Simulation summary

[r2SCAN0] K8Au4P2BiSb (Imm2) (remark: doubtful: it includes the strain energy of another functional's geometry): mixing enthalpy with respect to Amm2 K4Au2PBi and Amm2 K4Au2PSb = 0.162 meV per atom